First-principles data

At the LDA level, YFe2Al2 (I4/mmm) (spins ferromagnetic) shows a near-Fermi-level density of states (DOS, window half-width ≈ 0.4 eV) of 1.026 states/eV per atom, a spin polarization P close to the Fermi level of -29.04 % and a largest local magnetic moment (spin contribution) of 1.021 Bohr magnetons.

At the HSE06 level, Cu2SnSeS2 (Cc, monoclinic) shows a formation energy of -0.42 eV/atom.